Simulation summary

- K2ZnBr4 (space group P21/m): r2SCAN+rVV10 nearest neighbours (Zn–Br) 2.39 Å, nearest neighbours (K–Br) 3.24 Å
- BaPbC2O6 (space group C2/c): r²SCAN nearest neighbours (C–O) 1.28 Å, nearest neighbours (Pb–O) 2.58 Å, nearest neighbours (Ba–O) 2.79 Å
- In6AuCa (space group P4/mmm): r²SCAN nearest neighbours (In–In) 2.75 Å, nearest neighbours (Au–In) 2.85 Å, nearest neighbours (Ca–In) 3.60 Å
- ZnPt8Pd2 (space group C2/m): r²SCAN nearest neighbours (Pt–Zn) 2.70 Å, nearest neighbours (Pt–Pt) 2.73 Å, nearest neighbours (Pd–Pt) 2.74 Å
- Ga4Zn3IrSr2 (space group P-4m2): r²SCAN nearest neighbours (Ir–Ga) 2.52 Å, nearest neighbours (Zn–Ga) 2.52 Å, nearest neighbours (Sr–Zn) 3.29 Å
- Nb4As3 (space group Cmcm): r²SCAN nearest neighbours (Nb–As) 2.54 Å
- VHgLiO4 (space group P-421m): r2SCAN+rVV10 nearest neighbours (V–O) 1.69 Å, nearest neighbours (Li–O) 1.97 Å, nearest neighbours (Hg–O) 2.00 Å
- PdMn4Hf5 (space group P4/mmm): r²SCAN nearest neighbours (Hf–Mn) 2.69 Å, nearest neighbours (Hf–Pd) 2.86 Å
- CuPd4Ni2 (space group P1): r²SCAN nearest neighbours (Ni–Pd) 2.55 Å, nearest neighbours (Ni–Ni) 2.57 Å, nearest neighbours (Pd–Cu) 2.60 Å
- Ga2Ca3As4 (space group C2/c): r²SCAN nearest neighbours (Ga–As) 2.44 Å, nearest neighbours (Ca–As) 2.89 Å
- SrAg2GaSn (space group I4mm): r²SCAN nearest neighbours (Ag–Ga) 2.64 Å, nearest neighbours (Ga–Sn) 2.67 Å, nearest neighbours (Sr–Ag) 3.51 Å
- K4FrBr5 (space group Immm): r2SCAN+rVV10 nearest neighbours (K–Br) 3.23 Å, nearest neighbours (Fr–Br) 3.41 Å
- InLa2N3 (space group C2/c): r²SCAN nearest neighbours (In–N) 2.11 Å, nearest neighbours (La–N) 2.38 Å
- Ga2LaGe (space group P4/mmm): r²SCAN nearest neighbours (Ga–Ga) 3.10 Å, nearest neighbours (La–Ge) 3.10 Å
- Sm2ZnS2O14Te2 (space group P-1): r²SCAN nearest neighbours (S–O) 1.47 Å, nearest neighbours (Te–O) 1.88 Å, nearest neighbours (Zn–O) 2.03 Å, nearest neighbours (Sm–O) 2.33 Å
- IrGe2 (space group C2/m): r²SCAN nearest neighbours (Ge–Ge) 2.41 Å, nearest neighbours (Ir–Ge) 2.49 Å
- Pt4LaSi12 (space group Im-3): r²SCAN nearest neighbours (Si–Si) 2.37 Å, nearest neighbours (Pt–Si) 2.44 Å, nearest neighbours (La–Si) 3.25 Å
- Ga3YCaO7 (space group Cmm2): r²SCAN nearest neighbours (Ga–O) 1.79 Å, nearest neighbours (Y–O) 2.31 Å, nearest neighbours (Ca–O) 2.40 Å
- FeNa3O4 (space group P2/c): r2SCAN+U nearest neighbours (Fe–O) 1.80 Å, nearest neighbours (Na–O) 2.21 Å
- IrPuRbO6 (space group C2/m): r2SCAN+U nearest neighbours (Ir–O) 1.89 Å, nearest neighbours (Pu–O) 1.91 Å, nearest neighbours (Rb–O) 3.07 Å
- NiSe (space group P-3m1): r2SCAN+rVV10 nearest neighbours (Ni–Se) 2.30 Å
- GaAu4MgSc2 (space group R-3m): r²SCAN nearest neighbours (Mg–Au) 2.81 Å, nearest neighbours (Sc–Au) 2.82 Å, nearest neighbours (Au–Ga) 2.88 Å
- Au2CoSc3 (space group P4/mmm): r²SCAN nearest neighbours (Sc–Co) 2.78 Å, nearest neighbours (Sc–Au) 2.91 Å
- InMoV2 (space group P4/mmm): r²SCAN nearest neighbours (V–Mo) 2.63 Å, nearest neighbours (V–In) 2.88 Å
- Sn5Se4S (space group C2/m): r2SCAN+rVV10 nearest neighbours (Sn–S) 2.92 Å, nearest neighbours (Sn–Se) 2.97 Å
- RhCa3Ba (space group Pmma): r²SCAN nearest neighbours (Ca–Rh) 2.78 Å, nearest neighbours (Ba–Ca) 4.05 Å
- HgMgLi2I6 (space group R3): r2SCAN+rVV10 nearest neighbours (Hg–I) 2.75 Å, nearest neighbours (Li–I) 2.78 Å, nearest neighbours (Mg–I) 2.81 Å
- Rh3MoTi4 (space group I4/mmm): r²SCAN nearest neighbours (Ti–Mo) 2.67 Å, nearest neighbours (Ti–Rh) 2.67 Å
- PdMg2Si2 (space group P4/mbm): r²SCAN nearest neighbours (Si–Si) 2.39 Å, nearest neighbours (Pd–Si) 2.45 Å, nearest neighbours (Mg–Si) 2.71 Å
- GaBa6Ge2 (space group Immm): r²SCAN nearest neighbours (Ge–Ge) 2.57 Å, nearest neighbours (Ba–Ge) 3.29 Å, nearest neighbours (Ba–Ga) 3.60 Å
- YRb2Te3O12 (space group R-3m): r²SCAN nearest neighbours (Te–O) 1.86 Å, nearest neighbours (Y–O) 2.23 Å, nearest neighbours (Rb–O) 3.19 Å
- SnPb2As2S6 (space group P-3): r2SCAN+rVV10 nearest neighbours (As–S) 2.26 Å, nearest neighbours (Sn–S) 2.87 Å, nearest neighbours (Pb–S) 3.00 Å